DFT results

Na(CH₄ON₂)Cl·H₂O (C2); r2SCAN+rVV10; switching barrier upper bound: 144 meV/atom; polar well depth upper bound: 144 meV/atom; ideal switching field upper bound: 277 MV/cm; non-polar reference's energy above the crystal: 144 meV/atom
YSbS₃ (P2₁/m), n-type conduction; HSE06 with spin–orbit coupling; Seebeck coefficient at 600 K (doping 1e+18 per cm³): -646 μV/K; Seebeck coefficient at 600 K (doping 1e+19 per cm³): -448 μV/K; Seebeck coefficient at 600 K (doping 1e+20 per cm³): -249 μV/K; Seebeck coefficient at 600 K (doping 1e+21 per cm³): -56 μV/K